Calculated properties

Calculations on a (11-20)-oriented surface of trigonal Os2SrO6 (P-31m) (10.6 Å slab) with r2SCAN+D3(BJ)-ATM (remark: doubtful: the cells may differ in a second way, such as a distortion that only some of them made, so their differences needn't come from the stated change) yield a surface energy per unit area of 0.82 J m-2.
Calculations on a (11-20)-oriented surface of hexagonal GaSrSi (P-6m2) (22.9 Å slab) with r2SCAN+rVV10 yield a surface energy per unit area of 0.98 J m-2.
Calculations on a (11-20)-oriented surface of trigonal Pd2SrBaP2 (P-3m1) (6.2 Å slab) with WC (remark: doubtful: it includes the strain energy of another functional's geometry) yield a surface energy per unit area of 1.09 J m-2.
Calculations on the (110) surface of Zr2AgIn (P4/mmm) (8.8 Å film) with vdW-DF-C09 (remark: doubtful: it includes the strain energy of another functional's geometry) yield a surface energy per unit area of 1.81 J m-2.
With HSE, we obtain for a (11-20)-oriented surface of rhombohedral Ga6PdPtBa2 (R-3m) (6.5 Å slab) (remark: doubtful: it includes the strain energy of another functional's geometry) a surface energy per unit area of 0.82 J m-2.
With MACE-MPA-0 (machine-learned potential), we obtain for a (110)-oriented surface of tetragonal Sc5SiS4 (I4/m) (17.5 Å slab) a surface energy per unit area of 0.79 J m-2.
With r²SCAN, we obtain for the (100) surface of CaNi2Ga2 (I4/mmm) (6.1 Å film) a surface energy per unit area of 1.18 J m-2.
With HSE, we obtain for a (100)-oriented surface of monoclinic Sc6CN2 (C2/m) (13.7 Å slab) (remark: doubtful: it includes the strain energy of another functional's geometry) a surface energy per unit area of 1.26 J m-2.
With PET-OMat-S (machine-learned potential), we obtain for the (010) surface of Nb2TiVO8 (Imm2) (10.0 Å film) (remark: doubtful: a label or description may not fit the structure that was computed) a surface energy per unit area of 0.74 J m-2.
With GGA-PBEsol, we obtain for a (100)-oriented surface of tetragonal SnNi2Hf2 (P42/mnm) (7.0 Å slab) a surface energy per unit area of 2.09 J m-2.
With SOGGA, we obtain for a (010)-oriented surface of orthorhombic AuBa2Se (Pmmn) (13.1 Å slab) (remark: doubtful: it includes the strain energy of another functional's geometry) a surface energy per unit area of 0.37 J m-2.
With MACE-MPA-0 (machine-learned potential), we obtain for the (110) surface of GaAlNP (Pmc21) (9.1 Å film) a surface energy per unit area of 0.69 J m-2.
Calculations on a (001)-oriented surface of AlLuO3 perovskite (5.1 Å slab) with PET-OMat-S (machine-learned potential) yield a surface energy per unit area of 1.36 J m-2.
Calculations on a (100)-oriented surface of monoclinic TiHfN2 (C2/m) (4.6 Å slab) with DFT-LDA (remark: doubtful: it includes the strain energy of another functional's geometry) yield a surface energy per unit area of 3.46 J m-2.
Calculations on a (100)-oriented surface of tetragonal PbCs2F2Cl2 (I4/mmm) (12.2 Å slab) with r²SCAN yield a surface energy per unit area of 0.21 J m-2.
With EAM (force field), we obtain for a (101)-oriented surface of tetragonal AgZrMg (P4/nmm) (12.6 Å slab) a surface energy per unit area of 1.09 J m-2.